Calculated properties

* MnTiO2Br2 (space group Pmm2), +2% biaxial strain in the (001) plane: rev-vdW-DF2 longest O bond length in the first coordination shell 2.121 Å, strain perpendicular to the (001) plane -1.731 %
* TiVO4 (space group Cmmm), biaxially strained by +3% in the (001) plane: PBE longest O bond length in the first coordination shell 2.102 Å, strain perpendicular to the (001) plane -1.500 %
* ScSn2BiO6 (space group Imm2), pressurized to 2 GPa: PBE longest O bond length in the first coordination shell 2.207 Å, change in cell volume -3.124 %
* W3MoO12 (space group Pmm2), biaxially strained by -0.75% in the (100) plane: PBEsol longest O bond length in the first coordination shell 1.899 Å, strain perpendicular to the (100) plane 0.643 %
* Hf2ZrTiO8 (space group Pm), biaxially strained by -1.6% in the (001) plane: PBEsol longest O bond length in the first coordination shell 2.425 Å, strain perpendicular to the (001) plane 1.400 %
* MnVO2S2 (space group Pm), pressurized to 12 GPa: PBEsol longest O bond length in the first coordination shell 1.906 Å, change in cell volume -9.529 %
* BaSrHfZrO6 (space group Pmmm), +1% uniaxial strain along [001]: PBEsol longest O bond length in the first coordination shell 2.085 Å, average strain perpendicular to the loading direction -0.263 %
* beta-Y2Si2O7, biaxially strained by -1% in the (100) plane: r²SCAN longest O bond length in the first coordination shell 1.637 Å, strain perpendicular to the (100) plane 0.829 %
* WTi3O8 (space group C222): PBEsol longest O bond length in the first coordination shell 2.014 Å
* TaNbO5 (space group Pmm2), biaxially strained by +1% in the (001) plane: PBE longest O bond length in the first coordination shell 2.109 Å, strain perpendicular to the (001) plane -0.674 %
* monoclinic BaBiO3 (space group C2/m), biaxially strained by +2% in the (100) plane: PBE longest O bond length in the first coordination shell 2.364 Å, strain perpendicular to the (100) plane -1.277 %
* WMoO6 (space group P21), -1% biaxial strain in the (001) plane: PBEsol longest O bond length in the first coordination shell 2.078 Å, strain perpendicular to the (001) plane 2.836 %
* SiO2 (space group Cc), pressurized to 4 GPa: PBEsol longest O bond length in the first coordination shell 1.629 Å, change in cell volume -15.35 %
* Nb2O5 (space group Pmmn): PBEsol longest O bond length in the first coordination shell 2.192 Å
* TiSiO4 (space group Cmmm), -2% biaxial strain in the (001) plane: PBE longest O bond length in the first coordination shell 1.969 Å, strain perpendicular to the (001) plane 1.246 %
* GeSiO4 (space group Cmmm): PBEsol longest O bond length in the first coordination shell 1.927 Å
* Cu2CdSnO4 (space group C2/m), biaxially strained by +1% in the (001) plane: PBEsol longest O bond length in the first coordination shell 2.272 Å, strain perpendicular to the (001) plane -1.108 %
* TiO2(B) (space group C2/m), at 2 GPa: PBE longest O bond length in the first coordination shell 2.148 Å, change in cell volume -1.087 %
* SnHfSiO6 (space group P2), +3% uniaxial strain along [010]: LDA longest O bond length in the first coordination shell 1.921 Å, average strain perpendicular to the loading direction -1.405 %
* HfW2TiO8 (space group Pmmm), biaxially strained by -1.6% in the (010) plane: r²SCAN longest O bond length in the first coordination shell 2.030 Å, strain perpendicular to the (010) plane 0.686 %
* GeSi2O6 (space group C2), +3% equibiaxial strain in (001), other strain components zero: PBEsol (remark: doubtful) longest O bond length in the first coordination shell 1.760 Å
* CuFeV4O12 (space group P-1), uniaxial [100] strain of +1%: LDA longest O bond length in the first coordination shell 2.004 Å, average strain perpendicular to the loading direction 0.124 %
* HfZr3O8 (space group Amm2), +1% biaxial strain in the (010) plane: r²SCAN longest O bond length in the first coordination shell 2.640 Å, strain perpendicular to the (010) plane -0.762 %
* GaNbO4 (space group Cmmm), biaxially strained by +0.5% in the (001) plane: PBE longest O bond length in the first coordination shell 2.115 Å, strain perpendicular to the (001) plane -0.249 %